Computed values

We ran r²SCAN on the (3 0 1) surface of PuPd$_{8}$ (I4/mmm) (remark: on (301), with the saddle 0.70 eV below the gas) and found that its activation barrier E$_{a}$ for dissociative adsorption of H$_{2}$S(g) calculated with the r2SCAN functional is 0.00 eV. We ran r²SCAN on the (1 1 4) surface of Pd$_{3}$Ag (I4/mmm) (remark: on (114), with the saddle 0.77 eV below the gas) and found that its activation barrier E$_{a}$ for dissociative adsorption of H$_{2}$S(g) calculated with the r2SCAN functional is 0.00 eV. When the (0 1 0) surface of Fe$_{3}$Pt$_{13}$ (Amm2) is calculated with the study of a molecule's splitting in DFT (r2SCAN, on a path from the gas that only a learned potential relaxed) (remark: on the Fe3Pt5 side of (010)), the activation barrier E$_{a}$ for dissociative adsorption of H$_{2}$S(g) calculated with the r2SCAN functional is 0.00 eV. We ran r²SCAN on the (2 2 1) surface of Mn$_{3}$Pd$_{5}$ (Cmmm) (remark: on (221), with the saddle 0.37 eV below the gas) and found that its activation barrier E$_{a}$ for dissociative adsorption of H$_{2}$S(g) calculated with the r2SCAN functional is 0.00 eV.